First-principles data

the reaction PH* → H* + P* on Al/Rh-terminated RhAl(110) by r2SCAN+rVV10//rev-vdW-DF2 (remark: not checked against measurements) => reaction energy at infinite separation of the adsorbed species -0.31 eV